Calculated properties

AlAgLa₂ [Pmm2] by DFT (r2SCAN) -> imaginary part of the dielectric constant due to interband transitions at 3 eV 11, imaginary part of the dielectric constant due to interband transitions at 5 eV 5.8
IrPd₂S₂ [Ibam] by DFT (r2SCAN) -> imaginary part of the dielectric constant due to interband transitions at 3 eV 13, imaginary part of the dielectric constant due to interband transitions at 5 eV 6.0
ordered W₀.₅Mo₀.₅B [I4̄m2] by DFT (r2SCAN) -> imaginary part of the dielectric constant due to interband transitions at 0.5 eV 85, imaginary part of the dielectric constant due to interband transitions at 0.75 eV 59, imaginary part of the dielectric constant due to interband transitions at 1 eV 48, imaginary part of the dielectric constant due to interband transitions at 1.25 eV 44, imaginary part of the dielectric constant due to interband transitions at 1.5 eV 34, imaginary part of the dielectric constant due to interband transitions at 2 eV 30
InPd₃Hf₈ [P4/mmm] by DFT (r2SCAN) -> imaginary part of the dielectric constant due to interband transitions at 3 eV 16, imaginary part of the dielectric constant due to interband transitions at 5 eV 11
Pt₂Sr₂Ba [P4/mbm] by DFT (r2SCAN) -> imaginary part of the dielectric constant due to interband transitions at 0.5 eV 30, imaginary part of the dielectric constant due to interband transitions at 0.75 eV 26, imaginary part of the dielectric constant due to interband transitions at 1 eV 18, imaginary part of the dielectric constant due to interband transitions at 1.25 eV 17, imaginary part of the dielectric constant due to interband transitions at 1.5 eV 19, imaginary part of the dielectric constant due to interband transitions at 2 eV 12
Ru₃TaY₂ [Cmmm] by DFT (r2SCAN) -> imaginary part of the dielectric constant due to interband transitions at 0.5 eV 30, imaginary part of the dielectric constant due to interband transitions at 0.75 eV 23, imaginary part of the dielectric constant due to interband transitions at 1 eV 24, imaginary part of the dielectric constant due to interband transitions at 1.25 eV 26, imaginary part of the dielectric constant due to interband transitions at 1.5 eV 26, imaginary part of the dielectric constant due to interband transitions at 2 eV 19
Ga₁₂Pd₆Ba [R3̄m] by DFT (r2SCAN) -> imaginary part of the dielectric constant due to interband transitions at 3 eV 12, imaginary part of the dielectric constant due to interband transitions at 5 eV 6.6
Ca3Zn8Al [R3m] by DFT (r2SCAN) -> imaginary part of the dielectric constant due to interband transitions at 3 eV 5.6, imaginary part of the dielectric constant due to interband transitions at 5 eV 3.7
Sc₆ZnS₄ [Cmcm] by DFT (r2SCAN) -> imaginary part of the dielectric constant due to interband transitions at 3 eV 5.6, imaginary part of the dielectric constant due to interband transitions at 5 eV 5.2
Ag5S2F [Cm] by DFT (r2SCAN) -> imaginary part of the dielectric constant due to interband transitions at 3 eV 5.9, imaginary part of the dielectric constant due to interband transitions at 5 eV 6.4
In₃Sr [Pmmn] by DFT (r2SCAN) -> imaginary part of the dielectric constant due to interband transitions at 3 eV 15, imaginary part of the dielectric constant due to interband transitions at 5 eV 2.8
In₂Pt₂Ba [I4/mmm] by DFT (r2SCAN) -> imaginary part of the dielectric constant due to interband transitions at 0.5 eV 38, imaginary part of the dielectric constant due to interband transitions at 0.75 eV 38, imaginary part of the dielectric constant due to interband transitions at 1 eV 31, imaginary part of the dielectric constant due to interband transitions at 1.25 eV 19, imaginary part of the dielectric constant due to interband transitions at 1.5 eV 15, imaginary part of the dielectric constant due to interband transitions at 2 eV 8.0
ordered Zr₂Se₂.₅S₀.₅ [C2/m] by DFT (r2SCAN) -> imaginary part of the dielectric constant due to interband transitions at 3 eV 6.8, imaginary part of the dielectric constant due to interband transitions at 5 eV 8.1
PtNi₂Ti [Cmcm] by DFT (r2SCAN) -> imaginary part of the dielectric constant due to interband transitions at 0.5 eV 28, imaginary part of the dielectric constant due to interband transitions at 0.75 eV 31, imaginary part of the dielectric constant due to interband transitions at 1 eV 41, imaginary part of the dielectric constant due to interband transitions at 1.25 eV 54, imaginary part of the dielectric constant due to interband transitions at 1.5 eV 47, imaginary part of the dielectric constant due to interband transitions at 2 eV 47
Ni₃Co₅ [I4̄m2] by DFT (r2SCAN) -> imaginary part of the dielectric constant due to interband transitions at 0.5 eV 74, imaginary part of the dielectric constant due to interband transitions at 0.75 eV 48, imaginary part of the dielectric constant due to interband transitions at 1 eV 37, imaginary part of the dielectric constant due to interband transitions at 1.25 eV 28, imaginary part of the dielectric constant due to interband transitions at 1.5 eV 25, imaginary part of the dielectric constant due to interband transitions at 2 eV 19
Ba2Sr2PdAu2 [C2/m] by DFT (r2SCAN) -> imaginary part of the dielectric constant due to interband transitions at 0.5 eV 41, imaginary part of the dielectric constant due to interband transitions at 0.75 eV 32, imaginary part of the dielectric constant due to interband transitions at 1 eV 24, imaginary part of the dielectric constant due to interband transitions at 1.25 eV 18, imaginary part of the dielectric constant due to interband transitions at 1.5 eV 12, imaginary part of the dielectric constant due to interband transitions at 2 eV 8.3
AlAg₃Mg₂ [Cmcm] by DFT (r2SCAN) -> imaginary part of the dielectric constant due to interband transitions at 0.5 eV 49, imaginary part of the dielectric constant due to interband transitions at 0.75 eV 26, imaginary part of the dielectric constant due to interband transitions at 1 eV 17, imaginary part of the dielectric constant due to interband transitions at 1.25 eV 14, imaginary part of the dielectric constant due to interband transitions at 1.5 eV 14, imaginary part of the dielectric constant due to interband transitions at 2 eV 25
ScNi4P2 [P42/mnm] by DFT (r2SCAN) -> imaginary part of the dielectric constant due to interband transitions at 0.5 eV 103, imaginary part of the dielectric constant due to interband transitions at 0.75 eV 60, imaginary part of the dielectric constant due to interband transitions at 1 eV 35, imaginary part of the dielectric constant due to interband transitions at 1.25 eV 24, imaginary part of the dielectric constant due to interband transitions at 1.5 eV 21, imaginary part of the dielectric constant due to interband transitions at 2 eV 12
Hf [Fm-3m] by DFT (r2SCAN) -> imaginary part of the dielectric constant due to interband transitions at 3 eV 12, imaginary part of the dielectric constant due to interband transitions at 5 eV 10
AgMnLa₂N [P4/mmm] by DFT (r2SCAN) -> imaginary part of the dielectric constant due to interband transitions at 3 eV 7.5, imaginary part of the dielectric constant due to interband transitions at 5 eV 6.6
Al₃Au₂Mg₂ [C2/m] by DFT (r2SCAN) -> imaginary part of the dielectric constant due to interband transitions at 0.5 eV 46, imaginary part of the dielectric constant due to interband transitions at 0.75 eV 34, imaginary part of the dielectric constant due to interband transitions at 1 eV 42, imaginary part of the dielectric constant due to interband transitions at 1.25 eV 39, imaginary part of the dielectric constant due to interband transitions at 1.5 eV 28, imaginary part of the dielectric constant due to interband transitions at 2 eV 23
RhPrC₂ [Amm2] by DFT (r2SCAN) -> imaginary part of the dielectric constant due to interband transitions at 0.5 eV 3.4, imaginary part of the dielectric constant due to interband transitions at 0.75 eV 3.4, imaginary part of the dielectric constant due to interband transitions at 1 eV 6.6, imaginary part of the dielectric constant due to interband transitions at 1.25 eV 13, imaginary part of the dielectric constant due to interband transitions at 1.5 eV 13, imaginary part of the dielectric constant due to interband transitions at 2 eV 14
Sn₄Sr₃ [Immm] by DFT (r2SCAN) -> imaginary part of the dielectric constant due to interband transitions at 0.5 eV 20, imaginary part of the dielectric constant due to interband transitions at 0.75 eV 17, imaginary part of the dielectric constant due to interband transitions at 1 eV 15, imaginary part of the dielectric constant due to interband transitions at 1.25 eV 9.3, imaginary part of the dielectric constant due to interband transitions at 1.5 eV 7.3, imaginary part of the dielectric constant due to interband transitions at 2 eV 12
CuPtPSe2 [Cmc21] by DFT (r2SCAN) -> imaginary part of the dielectric constant due to interband transitions at 0.5 eV 2.3, imaginary part of the dielectric constant due to interband transitions at 0.75 eV 8.0, imaginary part of the dielectric constant due to interband transitions at 1 eV 13, imaginary part of the dielectric constant due to interband transitions at 1.25 eV 16, imaginary part of the dielectric constant due to interband transitions at 1.5 eV 15, imaginary part of the dielectric constant due to interband transitions at 2 eV 19
SrGaSi [P63/mmc] by DFT (r2SCAN) -> imaginary part of the dielectric constant due to interband transitions at 0.5 eV 2.2, imaginary part of the dielectric constant due to interband transitions at 0.75 eV 5.3, imaginary part of the dielectric constant due to interband transitions at 1 eV 19, imaginary part of the dielectric constant due to interband transitions at 1.25 eV 7.5, imaginary part of the dielectric constant due to interband transitions at 1.5 eV 3.7, imaginary part of the dielectric constant due to interband transitions at 2 eV 7.5
Y2Ni3Ge [P63/mmc] by DFT (r2SCAN) -> imaginary part of the dielectric constant due to interband transitions at 3 eV 15, imaginary part of the dielectric constant due to interband transitions at 5 eV 7.0
IrMoTaHf [F4̄3m] by DFT (r2SCAN) -> imaginary part of the dielectric constant due to interband transitions at 0.5 eV 36, imaginary part of the dielectric constant due to interband transitions at 0.75 eV 32, imaginary part of the dielectric constant due to interband transitions at 1 eV 36, imaginary part of the dielectric constant due to interband transitions at 1.25 eV 27, imaginary part of the dielectric constant due to interband transitions at 1.5 eV 28, imaginary part of the dielectric constant due to interband transitions at 2 eV 28
CaZn2Al4 [Cmmm] by DFT (r2SCAN) -> imaginary part of the dielectric constant due to interband transitions at 0.5 eV 57, imaginary part of the dielectric constant due to interband transitions at 0.75 eV 41, imaginary part of the dielectric constant due to interband transitions at 1 eV 40, imaginary part of the dielectric constant due to interband transitions at 1.25 eV 48, imaginary part of the dielectric constant due to interband transitions at 1.5 eV 43, imaginary part of the dielectric constant due to interband transitions at 2 eV 31
Sn₃Ni₃Mg [R3̄] by DFT (r2SCAN) -> imaginary part of the dielectric constant due to interband transitions at 0.5 eV 25, imaginary part of the dielectric constant due to interband transitions at 0.75 eV 18, imaginary part of the dielectric constant due to interband transitions at 1 eV 13, imaginary part of the dielectric constant due to interband transitions at 1.25 eV 13, imaginary part of the dielectric constant due to interband transitions at 1.5 eV 17, imaginary part of the dielectric constant due to interband transitions at 2 eV 25
BiMg₄SbN [Cmcm] by DFT (r2SCAN) -> imaginary part of the dielectric constant due to interband transitions at 0.5 eV 33, imaginary part of the dielectric constant due to interband transitions at 0.75 eV 32, imaginary part of the dielectric constant due to interband transitions at 1 eV 12, imaginary part of the dielectric constant due to interband transitions at 1.25 eV 6.8, imaginary part of the dielectric constant due to interband transitions at 1.5 eV 3.6, imaginary part of the dielectric constant due to interband transitions at 2 eV 2.8
SrIrGa3Al [Pmma] by DFT (r2SCAN) -> imaginary part of the dielectric constant due to interband transitions at 0.5 eV 18, imaginary part of the dielectric constant due to interband transitions at 0.75 eV 13, imaginary part of the dielectric constant due to interband transitions at 1 eV 14, imaginary part of the dielectric constant due to interband transitions at 1.25 eV 16, imaginary part of the dielectric constant due to interband transitions at 1.5 eV 20, imaginary part of the dielectric constant due to interband transitions at 2 eV 26
Ru₄MnVSi₂ [R3̄m] by DFT (r2SCAN) -> imaginary part of the dielectric constant due to interband transitions at 3 eV 27, imaginary part of the dielectric constant due to interband transitions at 5 eV 11